GGA-PBEsol run on AuCd-type MoIr, -2% strain applied along the [001] axis finished: lowest optical phonon frequency at Γ (imaginary shown as negative) = 103.5 cm^-1